Simulation summary

Sr2ZnPBi (Cmc21) (at 2 GPa) was studied in HSE12, where its calculated E_g equals 0.6 eV.
Within TM, monoclinic CH7N3O3 (P2_1/c) is found to have a calculated E_g of 3.7 eV.
monoclinic C2H8CaN2O4Te2 (P2_1/c) (at 8 gigapascals) was studied in DFT-HSE06, where its calculated E_g equals 3.8 eV.
Within DFT-r2SCAN, tetragonal BeHgSiSe4 (I-4) is found to have a calculated E_g of 1.6 eV.
Within HSEsol+SOC, triclinic C4H4BI3N2 (P-1) is found to have a calculated E_g of 2.4 eV.
Te2SbAsCl2 (Cm) was studied in DFT (LDA), where its calculated E_g equals 0.7 eV.
Within DFT-HSE06, tetragonal YSc2SnC (P4/mmm) is found to have a calculated E_g of 0.0 eV.
CoNiSi4 (Pmmn) (+1.5% biaxial strain in the (100) plane) was studied in LAK, where its calculated E_g equals 0.0 eV.
monoclinic C6Cl2As2S4 (P2_1/c) was studied in HSE06+D3(BJ), where its calculated E_g equals 0.0 eV.
monoclinic Rb4CuAgP2 (C2/m) (C2/m-type order, 100% pairs of dissimilar atoms) was studied in vdW-DF2, where its calculated E_g equals 1.0 eV.
Within DFT-HSE06, orthorhombic FeCoSi (Pnma) (at 10 gigapascals) is found to have a calculated E_g of 0.0 eV.
Within DFT-HSE06, PbCd4Se5 (Imm2) is found to have a calculated E_g of 1.9 eV.